First-principles data

Within all-electron r2SCAN ΔSCF on r2SCAN+rVV10 geometries, a Sb atom (bonded to 3 C) of gaseous trimethylantimony (SbMe3) (isolated-molecule calculation) (remark: its lab check passed, but lacked some of these elements) is found to have a Sb 3d5/2 binding energy shift relative to Sb bonded to 3 H in gas-phase SbH₃ of -1.16 eV.
Within r2SCAN ΔSCF on r2SCAN+rVV10 geometries, a Sb atom (in C6H18ClInSbSi2; bonded to 2 Si and In) of the adsorbed product of the step O-InCl2* + Sb(SiMe3)3 → O-InCl(Sb(SiMe3)2)* + SiMe3Cl (earlier: InCl3 monomer binds at O-H and loses Cl as HCl) on silanol-terminated SiO₂ (α-cristobalite, (101) face) with 4.9 single ≡Si–OH sites per nm² (surface coverage 0.61 nm⁻²) (remark: not checked against measurements; the product may have lower forms; less sure, as electrons probably drifted into a level that the hole pulls down) is found to have a core-level Sb 3d5/2 binding-energy shift (relative to Sb bonded to 3 Si in gaseous Sb(SiMe3)3) of 0.62 eV and a final-state (screening) part of the Sb 3d5/2 shift (relative to Sb bonded to 3 Si in gaseous Sb(SiMe3)3) of -0.65 eV.